Simulation summary

freestanding GaN thin film with (10-10) orientation and 6 cation layers derived from the wurtzite structure (P63mc), 2×1 in-plane cell, uptake of 3 HF per face per 33 Å² / r2SCAN+rVV10 (remark: not checked against measurements) / surface stress along the cell's 6.37 Å edge (positive if tensile): -0.65 N/m / surface stress perpendicular to the cell's 6.37 Å edge (positive if tensile): -0.77 N/m / magnitude of the shear surface stress along the cell's 6.37 Å edge: 0.09 N/m